Calculated properties

Ga4Al2PAs5 (Pm, #6), neutral vacant arsenic site (Va_As) (site 5 of 5), 24-atom cell, from the pure elements | PBEsol+D3(BJ) (remark: doubtful: it includes the strain energy of another functional's geometry) | defect formation energy: 3.82 eV
Y5Ir2 (P-1, #2), ruthenium atom occupying an iridium lattice site (Ru_Ir), 1 in 8 | HSE12 | density of states within about 0.4 eV of the Fermi level: 0.670 states/eV per atom
V4CoOs3 (Im-3m) | GGA-PBEsol | density of states within about 0.4 eV of the Fermi level: 1.159 states/eV per atom | spin polarisation near the Fermi level: 5.35 % | shear modulus (Hill average): 112.6 GPa | Young's modulus (Hill average): 299.3 GPa | largest spin moment on one atom: 1.402 μB | magnetocrystalline anisotropy (positive for an easy axis): 0.000 meV/atom
LaHI2, neutral vacant hydrogen site (Va_H) in a sheet, 64-atom cell | HSE | height between the outermost atoms: 4.372 Å | mean outward shift of the defect site's first shell of neighbours: 0.073 Å | largest shift of a host atom: 0.073 Å